Q: What does HSE06 give for S-substitutional Fe in freestanding ML 2H-MoS2?
A: The charge state with the lowest formation energy at midgap EF is 0.00 e, the maximum stable charge state is 1 e and the q_min (stable charge states) is -1 e.

Q: What does r2SCAN+rVV10 give for S interstitial within a freestanding 2H-WS2 monolayer?
A: The charge state with the lowest formation energy at midgap EF is 0.00 e.